Computed values

Within r2SCAN+rVV10, a top Hf atom (originally bonded to 5 F and 1 O) carrying 4 OCH3 (the surface has 4 F fewer) on amorphous HfO2 film surface carrying 6.7 fluorine atoms per nm² (1.19 nm² cell) (remark: one patch of a glass that a learned potential made; the surface is metastable, as it has a lower form) is found to have a Bader charge of the Hf atom of 2.73 e, a combined Bader charge of the ligands of -2.69 e, a displacement of the Hf atom toward the vacuum of 0.31 Å, a shortest Hf–surface bond length of 1.96 Å and a number of remaining Hf–surface bonds of 2.